1. Ca3YLu2Ir6 (Cmmm): DFT-HSE06 computed band gap 0.0 eV
2. CdTl4P4S (R3m), at 1.5 GPa: HISS volume 26 Å³ per atom
3. Sb<sub>2</sub>S<sub>2</sub>Te (R3m, no. 160): DFT (LDA) computed band gap 0.5 eV
4. IrSr<sub>2</sub>H<sub>5</sub> (I4mm, no. 107), +2.4% uniaxial strain along [001]: DFT-r2SCAN lowest optical phonon at the zone centre (negative if imaginary) 112.2 cm⁻¹